DFT results

(010)-oriented Cd3Zn2Se2Te3 surface (space group Imm2), thickness t = 8.7 Å by r2SCAN meta-GGA -> valence band maximum below the vacuum level 5.4 eV
Mg2Al2S2Se3, V_Se^{×} center (3-fold site) in a sheet, 36-site supercell by HSE06 hybrid DFT -> valence band maximum below the vacuum level 5.3 eV
(100)-oriented CuIrS2 surface (space group C2/m), thickness t = 11.7 Å by r2SCAN meta-GGA -> valence band maximum below the vacuum level 4.0 eV
MgSbSe2Br, (110) film, about 11 Å thick (on the ordered crystal's own axes), with I for the outermost Br by HSE06 hybrid DFT -> valence band maximum below the vacuum level 6.2 eV
AuCoF6, Rh substituting for Co in a sheet, 1 in 4 by HSEsol -> valence band maximum below the vacuum level 8.6 eV
SrPO3F (space group P21/c), (001) surface, 10.3 Å film by HSEsol -> valence band maximum below the vacuum level 8.0 eV
CdClI, Br substituting for Cl in a sheet, 1 in 12 by DFT (PBEsol) -> valence band maximum below the vacuum level 6.4 eV
(010)-oriented beta-SrHN surface, thickness t = 9.7 Å by DFT (PBEsol) -> valence band maximum below the vacuum level 2.8 eV
(110)-oriented Rb2PdF3Br surface (space group Amm2), thickness t = 7.2 Å by r²SCAN+rVV10 (remark: doubtful: the cells may differ in a second way, such as a distortion that only some of them made, so their differences needn't come from the stated change) -> valence band maximum below the vacuum level 5.1 eV
(110)-oriented Mg5ZnO6 surface (space group P-4m2), thickness t = 7.9 Å by DFT-LDA -> valence band maximum below the vacuum level 5.2 eV
MnAs2F12 (space group P-1), sheet, 1 layer by r²SCAN+rVV10 -> valence band maximum below the vacuum level 8.6 eV
(11-20)-oriented HgBiAs surface (space group P3m1), thickness t = 8.2 Å by HSE06 hybrid DFT (remark: doubtful: this k-mesh is coarse for a metal) -> valence band maximum below the vacuum level 4.7 eV
SnWMoS6, V_S^{×} center (next to 1 Sn and 2 W) in a sheet, 27-site supercell by HSE12 (remark: doubtful: the k-mesh, or the interpolation on it, may be too coarse) -> valence band maximum below the vacuum level 6.0 eV
Sb3AsS6 (space group P2_1/m), two-dimensional crystal, number of layers: 1 by HSE06+D3(BJ) -> valence band maximum below the vacuum level 5.9 eV
Sn2S3Te, two-dimensional crystal by DFT (PBEsol) -> valence band maximum below the vacuum level 5.9 eV
(11-20)-oriented CaZnSbH surface (space group R3m), thickness t = 8.6 Å by DFT (PBEsol) -> valence band maximum below the vacuum level 4.2 eV